First-principles data

[DFT (LDA)] PbN3Br in P21/m (remark: doubtful: it includes the strain energy of another functional's geometry): ΔEf = -0.23 eV atom⁻¹
[DFT-HSE06] Ta5PbGe6 in Cmmm (remark: doubtful: it includes the strain energy of another functional's geometry): ΔEf = 0.11 eV atom⁻¹
[DFT-HSE06] LiCsGeF6 in P312: ΔEf = -2.88 eV atom⁻¹
[r2SCAN+rVV10] HfZrVS6 in P312 (remark: doubtful: it includes the strain energy of another functional's geometry): ΔEf = -1.55 eV atom⁻¹